First-principles data

MoPt₂SeS₄Te (space group P1); HSE06 (remark: doubtful: it includes the strain energy of another functional's geometry); energy relative to the composition-weighted average of MoPt₂Se₅Te and MoPt₂S₅Te in their Cm forms: -3.056 meV/atom